diffusive transport of germanium in the bulk of iridium
functional: RPBE
remark: the same calculation in r2SCAN missed its lab check
diffusion barrier of the Ge_IrV_Ir pair: 2.06 eV